(0 1 0)-oriented AlGa2B2P5 surface (Cm, No. 8), 7.1 Å slab
functional: HSE06
surface energy: 0.91 J/m²

KIrSe2 (R-3m), (11-20) surface, 7.7 Å film
functional: PBEsol
surface energy: 0.82 J/m²